Calculated properties

Q: What does r2SCAN meta-GGA give for ordered Sn0.125Si0.875 (space group R3m) (remark: without LO-TO splitting)?
A: The maximum zone-center phonon frequency (no LO-TO splitting) is 501 1/cm.

Task: estimate the DFT (PBEsol) result for Na3BiO4 (space group Cmmm) (-0.8% biaxial strain in the (001) plane) (remark: without LO-TO splitting).
Answer: maximum zone-center phonon frequency (no LO-TO splitting) 558 1/cm

Q: What does Stillinger-Weber (force field) give for CdHgSTe (space group P3m1) (+0.5% uniaxial strain along [0001]) (remark: without LO-TO splitting)?
A: The maximum zone-center phonon frequency (no LO-TO splitting) is 328 1/cm.

Task: estimate the PET-OMAD-S (machine-learned potential) result for dhcp Al (remark: without LO-TO splitting).
Answer: maximum zone-center phonon frequency (no LO-TO splitting) 315 1/cm

Q: What does EAM (force field) give for AgCo3 (space group P-6m2) (remark: without LO-TO splitting)?
A: The maximum zone-center phonon frequency (no LO-TO splitting) is 296 1/cm.

Q: What does DFT (PBEsol) give for ordered In0.75Ga0.25Sb (space group R3m) (remark: without LO-TO splitting)?
A: The maximum zone-center phonon frequency (no LO-TO splitting) is 203 1/cm.

Q: What does DFT-LDA give for ordered Sn0.25Ge0.75 (space group P3m1) (remark: without LO-TO splitting)?
A: The maximum zone-center phonon frequency (no LO-TO splitting) is 280 1/cm.

Q: What does PET-MAD-S 1.6 (machine-learned potential) give for WHf4N5 (space group I4/mmm) (remark: without LO-TO splitting)?
A: The maximum zone-center phonon frequency (no LO-TO splitting) is 575 1/cm.

Q: What does DFT (PBE) give for Zn6S3Te2Se (space group P31m) (remark: without LO-TO splitting)?
A: The maximum zone-center phonon frequency (no LO-TO splitting) is 284 1/cm.

Task: estimate the PET-OMat-S (machine-learned potential) result for Pt6FeMn (space group P4/mmm) (remark: without LO-TO splitting).
Answer: maximum zone-center phonon frequency (no LO-TO splitting) 199 1/cm

Q: What does PET-MAD-S 1.6 (machine-learned potential) give for ZrHf2Y (space group P-6m2) (remark: without LO-TO splitting)?
A: The maximum zone-center phonon frequency (no LO-TO splitting) is 154 1/cm.

Q: What does DFT (PBEsol) give for ZrHfPb2O6 (space group P4mm) (remark: without LO-TO splitting)?
A: The maximum zone-center phonon frequency (no LO-TO splitting) is 786 1/cm.

Q: What does MACE-MPA-0 (machine-learned potential) give for NiIr2Si6 (space group Immm) (remark: without LO-TO splitting)?
A: The maximum zone-center phonon frequency (no LO-TO splitting) is 354 1/cm.

Task: estimate the MACE-MPA-0+D3(BJ) (machine-learned potential) result for AlGaIn2O6 (space group P-6m2) (remark: without LO-TO splitting).
Answer: maximum zone-center phonon frequency (no LO-TO splitting) 704 1/cm

Task: estimate the MACE-MPA-0 (machine-learned potential) result for LiCsO (space group Cmcm) (remark: doubtful: it relaxed to a cell whose proportions differ from the given one's by over 8%; without LO-TO splitting).
Answer: maximum zone-center phonon frequency (no LO-TO splitting) 845 1/cm

Q: What does SevenNet-l3i5 (machine-learned potential) give for TaNbS5 (space group Amm2) (remark: doubtful: it relaxed to a cell whose proportions differ from the given one's by over 8%; without LO-TO splitting)?
A: The maximum zone-center phonon frequency (no LO-TO splitting) is 375 1/cm.